Computed values

Calculations on the band of the O-H stretch of weakly hydrogen-bonded OH bonded to Si (the higher in wavenumber of 2 such; one mode per cell) at the reacting site before the step O-SiMe3* + AlMe2(OiPr) → O-AlMe(OiPr)* + SiMe4 (earlier: SiMe3(NMe2) binds at O-H and loses NMe2 as HNMe2) on α-cristobalite SiO₂(101) surface with 4.9 single silanol groups per nm² (supercell cross-section 1.6 nm²) with r2SCAN+rVV10 (remark: such values missed their lab check in r2SCAN+rVV10; rough for a hydrogen-bonded group) yield an anharmonic wavenumber ν̃_anh (Morse approximation) of 3565 1/cm.